When trigonal NaAc3Co2O9 in P321 is calculated with r2SCAN+U, the nearest neighbours (Co–O) is 1.81 Å, the nearest neighbours (Na–O) is 2.14 Å and the nearest neighbours (Ac–O) is 2.74 Å.

When orthorhombic TiTa2V2B6 in Cmmm is calculated with r2SCAN, the unscreened plasma energy of free electrons is 3.54 eV, the least unscreened plasma energy over polarisations is 3.27 eV, the lowest plasmon is 23.33 eV, the sunlight absorbed by an opaque piece is 43 %, the daylight through a 10 nm film is 25 % and the width of hyperbolic range is 0.00 eV.

When CrIrP in Pnma is calculated with r2SCAN, the mean Bader charge (Cr) is 1.02 e, the mean Bader charge (Ir) is -0.66 e and the mean Bader charge (P) is -0.36 e.

When tetragonal MnRuGe4 in I4/mcm is calculated with r2SCAN, the plasma frequency is 1.89 eV, the rms Fermi velocity is 5.08 ×10⁵ m/s, the resistivity times mean free path is 77.1 ×10⁻¹⁶ Ω m², the lowest plasma frequency is 1.55 eV, the highest plasma frequency is 2.43 eV and the resistivity times mean free path along best axis is 50.4 ×10⁻¹⁶ Ω m².

We ran r2SCAN on tetragonal La5Co2Pt in I4/mcm and found that its formation energy is -0.28 eV per atom.

When monoclinic Ca2Co3Ga9 in C2/c is calculated with r2SCAN, the mean Bader basin volume (Ca) is 12.7 Å³, the mean Bader basin volume (Co) is 14.8 Å³ and the mean Bader basin volume (Ga) is 16.6 Å³.

When orthorhombic Ba2LaInSe5 in Cmc21 is calculated with r2SCAN+rVV10, the hole mass (along b) is 0.46 m_e, the hole mass (along a) is 3.0 m_e and the hole mass (along c) is 4.3 m_e.

When rhombohedral Pu7O12 in R-3 is calculated with r2SCAN+U, the formation energy is -3.56 eV per atom.

When Zr2Mn3Si4 in P21/c is calculated with r2SCAN, the formation energy is -0.62 eV per atom.

When monoclinic Bi2ZnSnO6 in P21/c is calculated with r2SCAN, the formation energy is -1.47 eV per atom.

When tetragonal HfTi2Ga in P4/mmm is calculated with r2SCAN, the electrons per atom (filled shells, Ga 4p) is 2.6 and the band centre from the Fermi level (filled shells, Ga 4p) is -2.70 eV.

When WO3 in P212121 is calculated with r2SCAN, the distance to the next valence band is 0.00 eV.